First-principles data

Q: What does rev-vdW-DF2 give for an ordered monolayer of the phosphonic acid C8H19O3P (R-PO(OH)2 → RPO3H* + ½ H2, R = octyl) on pristine (110) facet of Mo (4.77 molecules per nm², 1 per cell) (remark: this kind of calculation missed its lab check; such tilts were far too large)?
A: The tilt of the tails from the surface normal is 35 degrees.

Q: What does rev-vdW-DF2 give for an ordered monolayer of the carboxylic acid C11H5F17O2 (R-COOH → RCOO* + ½ H2, R = 1H,1H,2H,2H-perfluorodecyl) on pristine (111) facet of Cu (2.6 molecules per nm², 1 per cell) (remark: this kind of calculation missed its lab check; such tilts were far too large)?
A: The tilt of the tails from the surface normal is 50 degrees.

Task: estimate the rev-vdW-DF2 result for an ordered monolayer of the thiol C8H18S (R-SH → RS* + ½ H2, R = octyl) on pristine (110) facet of W (4.72 molecules per nm², 1 per cell) (remark: this kind of calculation missed its lab check; such tilts were far too large).
Answer: tilt of the tails from the surface normal 35 degrees